Calculations on an O atom (bonded to 2 In, 1 Ga and 1 Zn; to 1 In, 1 Ga and 1 Zn without the defect; 3.11 Å from the defect) at an O vacancy holding one H (charge +1; as H on metal; the missing O was bonded to 2 In and 1 Ga; nearest metals In at 2.0 Å, In at 2.2 Å, Ga at 2.9 Å, Ga at 3.1 Å and Zn at 3.2 Å) in low-density non-crystalline InGaZnO4 (mass density 5.53 g/cm³) with HSE06 on r²SCAN geometries (remark: such values missed their lab check; a learned potential made the glass) yield a ¹⁷O quadrupolar coupling constant C_Q of 5.09 MHz.
Calculations on an O atom (bonded to 2 In and 1 Zn; 2.79 Å from the defect) at an O vacancy (charge 0; the missing O was bonded to 1 In, 1 Ga and 1 Zn; nearest metals Ga at 1.5 Å, Zn at 1.7 Å, In at 2.4 Å, Zn at 3.2 Å and In at 3.7 Å) in amorphous oxide with a metal composition of In:Ga:Zn = 5:1:6 with DFT-r2SCAN (remark: such values missed their lab check; a learned potential made the glass) yield a ¹⁷O quadrupolar coupling constant C_Q of 5.28 MHz and an EFG tensor asymmetry of 0.36.
Calculations on an O atom (bonded to 3 Ga; 3.48 Å from the defect) at an O vacancy holding one H (charge -1; as H on metal; the missing O was bonded to 3 Ga; nearest metals Ga at 1.3 Å, Ga at 1.8 Å, Ga at 2.5 Å, Ga at 3.0 Å and Ga at 3.1 Å) in a-Ga2O3 with DFT-r2SCAN (remark: such values missed their lab check; a learned potential made the glass; metals trap two of the electrons, and in HSE06 such forms are almost never as stable as charge +1) yield a ¹⁷O quadrupolar coupling constant C_Q of 6.06 MHz and an EFG tensor asymmetry of 0.26.
With DFT-r2SCAN, we obtain for an O atom (bonded to 1 In and 2 Ga; 3.46 Å from the defect) at an O vacancy holding one H (charge +1; as H on metal; the missing O was bonded to 4 In; nearest metals In at 2.2 Å, In at 2.3 Å, In at 2.4 Å, In at 2.5 Å and In at 3.7 Å) in amorphous In-Ga-O with In:Ga = 1:1 (remark: such values missed their lab check; a learned potential made the glass) a ¹⁷O quadrupolar coupling constant C_Q of 4.90 MHz and an EFG tensor asymmetry of 0.36.
With LAK on r²SCAN geometries, we obtain for an O atom (bonded to 3 In and 1 Zn; 2.88 Å from the defect) at an O vacancy holding one H (charge +1; as H on metal; the missing O was bonded to 2 In and 2 Ga; nearest metals Ga at 1.8 Å, Ga at 2.1 Å, In at 2.5 Å, In at 2.5 Å and Zn at 3.2 Å) in amorphous In-Ga-Zn oxide (In:Ga:Zn = 4:2:3) (remark: such values missed their lab check; a learned potential made the glass) a ¹⁷O quadrupolar coupling constant C_Q of -1.98 MHz.
With DFT-r2SCAN, we obtain for an O atom (bonded to 3 Ga at 1.86 to 1.97 Å) in amorphous In-Ga-O with In:Ga = 1:5 (quenched sample no. 1, free of defects) (remark: such values missed their lab check; a learned potential made the glass) a ¹⁷O quadrupolar coupling constant C_Q of 6.73 MHz and an EFG tensor asymmetry of 0.47.
With r²SCAN with semicore states, we obtain for an O atom (bonded to 3 In at 2.08 to 2.20 Å) in amorphous In-Ga-Zn oxide (In:Ga:Zn = 10:1:1) (defect-free, quenched sample 1) (remark: such values missed their lab check; a learned potential made the glass; the sign means little, as η is near 1) a ¹⁷O quadrupolar coupling constant C_Q of 6.03 MHz.
With HSE06 on r²SCAN geometries, we obtain for an O atom (bonded to 1 In and 3 Zn; 3.91 Å from the defect) at interstitial H (charge -1; as H on metal; nearest metals Zn at 1.8 Å, Zn at 1.9 Å, In at 2.1 Å, Zn at 2.9 Å and Zn at 3.0 Å) in amorphous In-Zn oxide (In:Zn = 1:3) (remark: such values missed their lab check; a learned potential made the glass; usually not the lowest form at this charge) a ¹⁷O quadrupolar coupling constant C_Q of 3.68 MHz.
Calculations on an O atom (bonded to 2 Ga; to 1 In and 2 Ga without the defect; 3.54 Å from the defect) at an O vacancy (charge 0; the missing O was bonded to 2 In and 2 Zn; nearest metals Zn at 1.7 Å, In at 2.2 Å, In at 2.6 Å, Zn at 3.0 Å and Ga at 3.1 Å) in amorphous oxide with a metal composition of In:Ga:Zn = 1:1:2 with LAK on r²SCAN geometries (remark: such values missed their lab check; a learned potential made the glass) yield a ¹⁷O quadrupolar coupling constant C_Q of -4.13 MHz.
With LAK on r²SCAN geometries, we obtain for an O atom (bonded to 2 In and 1 Ga; 2.94 Å from the defect) at interstitial H (charge -1; as H on metal; nearest metals In at 1.9 Å, In at 2.0 Å, Zn at 2.8 Å, In at 2.9 Å and Ga at 3.2 Å) in amorphous oxide with a metal composition of In:Ga:Zn = 1:4:1 (remark: such values missed their lab check; a learned potential made the glass; usually not the lowest form at this charge) a ¹⁷O quadrupolar coupling constant C_Q of 4.51 MHz.
Calculations on an O atom (bonded to 2 In and 2 Ga; 3.82 Å from the defect) at interstitial H (charge +1; as a hydroxyl; nearest metals Zn at 2.4 Å, Zn at 2.4 Å, In at 2.6 Å, Zn at 2.8 Å and Zn at 2.9 Å) in amorphous oxide with a metal composition of In:Ga:Zn = 3:1:1 with LAK on r²SCAN geometries (remark: such values missed their lab check; a learned potential made the glass) yield a ¹⁷O quadrupolar coupling constant C_Q of 3.44 MHz.
With HSE06 on r²SCAN geometries, we obtain for an O atom (bonded to 2 In and 1 Ga; 2.91 Å from the defect) at interstitial H (charge -1; as H on metal; nearest metals Zn at 1.8 Å, In at 1.9 Å, In at 2.8 Å, Zn at 3.1 Å and Ga at 3.3 Å) in amorphous In-Ga-Zn oxide (In:Ga:Zn = 3:1:2) (remark: such values missed their lab check; a learned potential made the glass; usually not the lowest form at this charge) a ¹⁷O quadrupolar coupling constant C_Q of 5.63 MHz.
With LAK on r²SCAN geometries, we obtain for an O atom (bonded to 1 In, 1 Ga and 1 Zn at 1.84 to 2.04 Å) in amorphous In-Ga-Zn oxide (In:Ga:Zn = 2:3:1) (defect-free, quenched sample 1) (remark: such values missed their lab check; a learned potential made the glass) a ¹⁷O quadrupolar coupling constant C_Q of 4.95 MHz.
With DFT-r2SCAN, we obtain for an O atom (bonded to 3 In and 1 Ga; 2.43 Å from the defect) at an O vacancy (charge +2; the missing O was bonded to 2 In and 1 Ga; nearest metals In at 2.3 Å, Ga at 2.4 Å, In at 2.4 Å, In at 2.7 Å and Ga at 3.5 Å) in amorphous oxide with a metal composition of In:Ga:Zn = 2:1:1 (remark: such values missed their lab check; a learned potential made the glass; includes a lasting rearrangement of the glass) a ¹⁷O quadrupolar coupling constant C_Q of 3.73 MHz and an EFG tensor asymmetry of 0.85.
Calculations on an O atom (bonded to 1 In and 2 Ga; to 1 In and 3 Ga without the defect; 2.80 Å from the defect) at interstitial H (charge +1; as a hydroxyl; nearest metals Ga at 2.4 Å, Zn at 2.5 Å, Ga at 2.5 Å, Ga at 2.8 Å and In at 2.9 Å) in amorphous oxide with a metal composition of In:Ga:Zn = 2:2:1 with DFT-r2SCAN (remark: such values missed their lab check; a learned potential made the glass; includes a lasting rearrangement of the glass) yield a ¹⁷O quadrupolar coupling constant C_Q of 5.96 MHz and an EFG tensor asymmetry of 0.36.
With LAK on r²SCAN geometries, we obtain for an O atom (bonded to 1 In, 1 Ga and 2 Zn at 1.95 to 2.10 Å) in amorphous oxide with a metal composition of In:Ga:Zn = 1:2:1 (quenched sample no. 2, free of defects) (remark: such values missed their lab check; a learned potential made the glass) a ¹⁷O quadrupolar coupling constant C_Q of 3.74 MHz.
Calculations on an O atom (bonded to 3 In at 2.01 to 2.11 Å) in amorphous In-Ga-O with In:Ga = 3:1 (quenched sample no. 2, free of defects) with LAK on r²SCAN geometries (remark: such values missed their lab check; a learned potential made the glass; the sign means little, as η is near 1) yield a ¹⁷O quadrupolar coupling constant C_Q of -4.18 MHz.
With DFT-r2SCAN, we obtain for an O atom (bonded to 4 In; 2.59 Å from the defect) at interstitial H (charge -1; as H on metal; nearest metals In at 1.9 Å, In at 2.0 Å, In at 2.9 Å, In at 3.0 Å and In at 3.2 Å) in a-In2O3 (remark: such values missed their lab check; a learned potential made the glass; usually not the lowest form at this charge) a ¹⁷O quadrupolar coupling constant C_Q of 3.41 MHz and an EFG tensor asymmetry of 0.68.
Calculations on an O atom (bonded to 2 In and 1 Zn at 1.92 to 2.04 Å) in amorphous oxide with a metal composition of In:Ga:Zn = 4:1:1 (quenched sample no. 2, free of defects) with HSE06 on r²SCAN geometries (remark: such values missed their lab check; a learned potential made the glass) yield a ¹⁷O quadrupolar coupling constant C_Q of 5.20 MHz.